First-principles data

Q: What does HSE06 give for the point defect $\mathrm{Ni_{Zr}}$ in t-zirconium oxide (remark: less sure for a partly filled d or f shell; the host's gap may be too narrow; this method missed its lab check)?
A: The transition level above valence band (-2/-3) is 5.03 eV, the transition level below conduction band (-2/-3) is 0.71 eV, the transition level above valence band (-3/-4) is 5.37 eV and the transition level below conduction band (-3/-4) is 0.37 eV.

Task: estimate the r2SCAN result for interstitial H next to interstitial O in hexagonal La2O3 (space group P-3m1) (in its lowest form at each charge) (remark: not checked against measurements).
Answer: transition level above valence band (+1/-1) 1.07 eV, pressure coefficient of the transition level's height above the valence band (+1/-1) 14 meV/GPa and pressure coefficient of the transition level's depth below the conduction band (+1/-1) -12 meV/GPa

Q: What does r2SCAN+rVV10+SOC give for the Cl_Se defect in freestanding single-layer 2H-WSe$_{2}$ at +4% biaxial strain (remark: a shallow level, mostly set by the cell's size; depends on the cell's size; such values missed their lab check)?
A: The transition level above valence band (+1/0) is 0.57 eV, the transition level below conduction band (+1/0) is 0.39 eV and the transition level relative to the vacuum level (+1/0) is -4.69 eV.

Task: estimate the HSE06 result for the $\mathrm{V_{N}}$–$\mathrm{V_{B}}$ complex in cubic boron nitride (most favourable atomic arrangement for each defect charge) (remark: not checked against measurements).
Answer: transition level above valence band (-1/-2) 2.87 eV, pressure coefficient of the transition level's height above the valence band (-1/-2) 5 meV/GPa and pressure coefficient of the transition level's depth below the conduction band (-1/-2) -2 meV/GPa

Q: What does DD-RSH-CAM + a hydrogenic model with r2SCAN's band mass give for the point defect $\mathrm{Zr_{In}}$ in w-indium(III) nitride (remark: an unsure finite-size correction; less sure for a partly filled d or f shell; this method missed its lab check)?
A: The transition level above valence band (+1/0) is 0.68 eV and the transition level below conduction band (+1/0) is 0.00 eV.

Task: estimate the HSE06 result for the point defect $\mathrm{Ta_{Ga}}$ in monoclinic gallia (most favourable atomic arrangement for each defect charge) (remark: not checked against measurements).
Answer: transition level above valence band (+2/+1) 3.85 eV, pressure coefficient of the transition level's height above the valence band (+2/+1) 2 meV/GPa and pressure coefficient of the transition level's depth below the conduction band (+2/+1) 44 meV/GPa

Q: What does r2SCAN give for the nitrogen-on-oxygen substitutional defect in amorphous indium-gallium-zinc oxide (In:Ga:Zn molar ratio of 10:1:1) (at the oxygen site whose three bonds to indium measured 2.09, 2.15 and 2.18 Å before defect formation) (remark: a learned potential made the glass; not checked against measurements, and a related check on crystals missed; one site in one model)?
A: The transition level above valence band (+1/-1) is 0.72 eV.

Task: estimate the HISS result for the point defect $\mathrm{C_{Si}}$ in α-quartz silicon dioxide (total spin moment of 1 μB in the -1 charge state and 0 μB in the -2 charge state) (remark: it has rearranged away from the named sites; one charge is never the lowest (negative U); the same atoms are lower as another defect; this method missed its lab check).
Answer: transition level above valence band (-1/-2) 8.22 eV and transition level below conduction band (-1/-2) 0.75 eV

Task: estimate the HSE06 result for N on Ge's site next to a vacancy of Ge in diamond-cubic Ge (space group Fd-3m) (net spin 1 μB at charge -2 and 0 μB at charge -3) (remark: depends on the cell's size).
Answer: transition level above valence band (-2/-3) 0.63 eV and transition level below conduction band (-2/-3) 0.16 eV

Task: estimate the DD-r2SCAN result for the $\mathrm{V_{O}}$–$\mathrm{V_{O}}$ complex in rhombohedral perovskite lanthanum aluminum oxide (most favourable atomic arrangement for each defect charge) (remark: a doubtful electronic state; its two charges lie on unlike sites or axes; not checked against measurements).
Answer: transition level above valence band (+2/+1) 4.23 eV

Task: estimate the DD-r2SCAN result for the $\mathrm{O_{i}}$–$\mathrm{P_{Si}}$ complex in β-silicon nitride (space group P6$_{3}$/m, no. 176) (most favourable atomic arrangement for each defect charge) (remark: the pair may not be bound; not checked against measurements).
Answer: transition level above valence band (+1/0) 1.62 eV, pressure coefficient of the transition level's height above the valence band (+1/0) -8 meV/GPa and pressure coefficient of the transition level's depth below the conduction band (+1/0) 22 meV/GPa

Task: estimate the PBEsol on r2SCAN geometries result for Ru_i in amorphous Ta$_{2}$O$_{5}$ (mean over the most stable site of each cell) (remark: not checked against measurements; a learned potential made the glass; charge or spin leaves the guest in some cells; this method may prefer other sites; inside a band).
Answer: transition level above valence band (0/-1) 3.46 eV

Q: What does DD-r2SCAN give for Mn on Si's site in Si2N2O (space group Cmc21) (in its lowest form at each charge) (remark: not checked against measurements)?
A: The transition level above valence band (0/-1) is 2.66 eV, the pressure coefficient of the transition level's height above the valence band (0/-1) is 40 meV/GPa and the pressure coefficient of the transition level's depth below the conduction band (0/-1) is 23 meV/GPa.

Task: estimate the r2SCAN with HSE06 band edges result for the point defect $\mathrm{W_{In}}$ in monoclinic ordered In$_{0.125}$Al$_{0.875}$N (space group Cm, no. 8) (ordered alloy) (remark: spin-orbit coupling matters here, and is left out; less sure for a partly filled d or f shell; an unsure finite-size correction; the host's gap may be too narrow).
Answer: transition level above valence band (+3/+2) 1.75 eV and transition level below conduction band (+3/+2) 2.78 eV

Task: estimate the r2SCAN+rVV10 with HSE06 band edges result for the point defect $\mathrm{Ge_{S}}$ in 3R-molybdenum(IV) sulfide (space group R3m, no. 160) (3a site, CN = 3 (Mo), d$_{avg}$ = 2.40 Å).
Answer: transition level above valence band (-1/-2) 0.94 eV and transition level below conduction band (-1/-2) 0.48 eV

Q: What does HSE06 give for the point defect $\mathrm{Zr_{C}}$ in zincblende silicon carbide (remark: less sure for a partly filled d or f shell)?
A: The transition level above valence band (+3/+2) is 0.45 eV and the transition level below conduction band (+3/+2) is 1.78 eV.

Q: What does DD-RSH-CAM give for the point defect $\mathrm{Mn_{i}}$ in B1 magnesia (remark: a lower state may be missing; the guest may have taken a host atom's site; less sure for a partly filled d or f shell; the host's gap may be too wide; this method missed its lab check)?
A: The transition level above valence band (+4/+3) is 0.66 eV and the transition level below conduction band (+4/+3) is 7.87 eV.

Task: estimate the HISS result for the point defect $\mathrm{Y_{Si}}$ in silicon-I (total spin moment of 1 μB in the 0 charge state and 0 μB in the -1 charge state) (remark: this method missed its lab check).
Answer: transition level above valence band (0/-1) 0.74 eV and transition level below conduction band (0/-1) 0.67 eV

Task: estimate the DD-r2SCAN result for Li on Zn's site next to Sn on Ga's site in InGaZnO4 (space group P2/m) (with its cations ordered, in its lowest form at each charge) (remark: not checked against measurements).
Answer: transition level above valence band (+1/0) 0.80 eV, pressure coefficient of the transition level's height above the valence band (+1/0) -21 meV/GPa and pressure coefficient of the transition level's depth below the conduction band (+1/0) 44 meV/GPa

Task: estimate the G0W0 from r2SCAN + r2SCAN relaxation energies result for the point defect $\mathrm{Pd_{i}}$ in wurtzite zinc(II) oxide (remark: a lower state may be missing; less sure for a partly filled d or f shell; the host's gap may be too narrow; not converged with the cell's size; not checked against measurements).
Answer: transition level above valence band (+1/0) 2.06 eV

Task: estimate the HISS result for the point defect $\mathrm{As_{O}}$ in monoclinic hafnium dioxide (oxygen site having 4 hafnium neighbours, mean distance 2.20 Å, excess of spin-up over spin-down worth 1 μB at charge +4 and 0 μB at charge +3) (remark: it has rearranged away from the named sites; one charge is never the lowest (negative U); an unsure charge correction; this method missed its lab check).
Answer: transition level above valence band (+4/+3) 1.96 eV and transition level below conduction band (+4/+3) 4.61 eV

Task: estimate the r2SCAN result for an interstitial Ni impurity in carbon-doped silicon oxide (SiCOH) with 2 CH3 per 3 Si (mean over the most stable site of each cell) (remark: not checked against measurements; the glass is a bond-switching model).
Answer: transition level above valence band (+2/+1) 1.12 eV, transition level above valence band (+1/0) 3.37 eV and transition level above valence band (0/-1) 5.19 eV

Task: estimate the HSE06 result for Se_ads on free-standing monolayer puckered GeSe (remark: depends on the cell's size; such values missed their lab check).
Answer: transition level above valence band (+1/0) -0.22 eV, transition level below conduction band (+1/0) 2.13 eV and transition level relative to the vacuum level (+1/0) -5.34 eV

Task: estimate the r2SCAN+rVV10 result for indium atom replacing bismuth in a free-standing BiOCl monolayer (remark: one charge is never the lowest in HSE06 (negative U); such values missed their lab check).
Answer: transition level above valence band (0/-1) 3.04 eV, transition level below conduction band (0/-1) 0.16 eV, transition level relative to the vacuum level (0/-1) -4.67 eV, transition level above valence band (-1/-2) 2.90 eV, transition level below conduction band (-1/-2) 0.30 eV and transition level relative to the vacuum level (-1/-2) -4.81 eV

Q: What does DD-RSH-CAM give for interstitial C in rutile MgF2 (space group P42/mnm) (remark: a lower state may be missing; the guest may have taken a host atom's site; the host's gap may be too wide; this method missed its lab check)?
A: The transition level above valence band (-1/-3) is 12.07 eV, the transition level below conduction band (-1/-3) is 2.13 eV, the transition level above valence band (-3/-4) is 13.29 eV and the transition level below conduction band (-3/-4) is 0.91 eV.

Task: estimate the DD-RSH-CAM result for the point defect $\mathrm{Cu_{i}}$ in monoclinic WO$_{3}$ (tungstic oxide) (space group P2$_{1}$/c, no. 14) (remark: a lower state may be missing; less sure for a partly filled d or f shell; this method missed its lab check).
Answer: transition level above valence band (+3/+2) 1.17 eV, transition level below conduction band (+3/+2) 2.72 eV, transition level above valence band (+2/+1) 3.49 eV and transition level below conduction band (+2/+1) 0.40 eV

Q: What does r2SCAN+rVV10+SOC give for an adatom of Bi on free-standing monolayer GaSe (remark: the same atoms are lower as another defect; such values missed their lab check)?
A: The transition level above valence band (-1/-2) is 3.49 eV, the transition level below conduction band (-1/-2) is -0.92 eV and the transition level relative to the vacuum level (-1/-2) is -2.57 eV.

Q: What does G0W0 from r2SCAN + r2SCAN relaxation energies give for the point defect $\mathrm{As_{Al}}$ in monoclinic ordered Sc$_{0.125}$Al$_{0.875}$N (space group Cm, no. 8) (chemically ordered alloy, 2a site, 4 N neighbors, mean bond length 1.91 Å) (remark: the host's gap may be too narrow; not converged with the cell's size; not checked against measurements)?
A: The transition level above valence band (+2/0) is 3.22 eV and the transition level above valence band (0/-2) is 4.57 eV.

Task: estimate the DD-RSH-CAM result for interstitial H in wurtzite GaN (space group P63mc) (remark: this method missed its lab check).
Answer: transition level above valence band (+1/-1) 3.25 eV and transition level below conduction band (+1/-1) 0.39 eV

Task: estimate the r2SCAN+rVV10+SOC result for Co on W's site in free-standing monolayer 2H-WS2 (remark: such values missed their lab check).
Answer: transition level above valence band (-1/-2) 2.06 eV, transition level below conduction band (-1/-2) -0.35 eV and transition level relative to the vacuum level (-1/-2) -3.66 eV

Q: What does DD-RSH-CAM give for the point defect $\mathrm{Er_{Ti}}$ in rutile titania (space group P4$_{2}$/mnm, no. 136) (remark: this method missed its lab check; 4f levels left out)?
A: The transition level above valence band (+1/-1) is 0.93 eV and the transition level below conduction band (+1/-1) is 3.15 eV.

Task: estimate the dielectric-dependent range-separated hybrid r2SCAN result for phosphorus atom replacing selenium in a free-standing InSe monolayer (remark: such values missed their lab check).
Answer: transition level above valence band (+1/0) 0.94 eV, transition level below conduction band (+1/0) 2.24 eV, transition level relative to the vacuum level (+1/0) -6.01 eV, transition level above valence band (0/-1) 1.61 eV, transition level below conduction band (0/-1) 1.57 eV and transition level relative to the vacuum level (0/-1) -5.33 eV